Calculated properties

crystal & symmetry & case & method & surface energy [J/m2] \\
\hline
SrLaMnSbO6 & Pc & (010) surface & r2SCAN+U & 1.2 \\